r2SCAN meta-GGA predicts that amorphous InGaZnO4 containing an O_i defect (at a site where it rests at charge 0 as a peroxide ion, with O bonded to Ga at 2.05 Å, and O bonded to In at 2.15 Å, In at 2.21 Å, In at 2.65 Å) (remark: a learned potential made the glass; not checked against measurements, and a related check on crystals missed; the RPA puts such levels lower in energy; one site in one model) has a (-2/0) charge transition level below the CBM of 0.60 eV.